We ran r2SCAN+rVV10 on half-Heusler PtTiGe in F-43m and found that its shear modulus is 68 GPa and its Young's modulus is 181 GPa.
We ran DFT (r2SCAN) on cobalt sulfarsenide in Pmn21 and found that its shear modulus is 110 GPa and its Young's modulus is 262 GPa.
When beta-indium monoselenide is calculated with r2SCAN+rVV10, the shear modulus is 15 GPa and the Young's modulus is 38 GPa.
When antiperovskite manganese nickel nitride is calculated with DFT (r2SCAN), the shear modulus is 85 GPa and the Young's modulus is 212 GPa.
We ran r2SCAN+rVV10 on PbO2 in Pnma and found that its shear modulus is 44 GPa and its Young's modulus is 118 GPa.
When wollastonite (CaSiO3) in P-1 is calculated with DFT (r2SCAN), the shear modulus is 51 GPa and the Young's modulus is 131 GPa.
We ran DFT (r2SCAN) on Sc5Ge3 in P63/mcm and found that its shear modulus is 73 GPa and its Young's modulus is 172 GPa.
We ran DFT (r2SCAN) on NbSc2 in C2/m and found that its shear modulus is 39 GPa and its Young's modulus is 101 GPa.
We ran DFT (r2SCAN) on CdBi4O9 in P2/c and found that its shear modulus is 38 GPa and its Young's modulus is 100 GPa.
When Ba2Mn2P2O in P63/mmc is calculated with r2SCAN+rVV10, the shear modulus is 36 GPa and the Young's modulus is 90 GPa.
We ran DFT (LDA) on pentamagnesium digallide in Ibam and found that its shear modulus is 27 GPa and its Young's modulus is 69 GPa.
When PN5S3F2 in R3m is calculated with r2SCAN+rVV10, the shear modulus is 8 GPa and the Young's modulus is 20 GPa.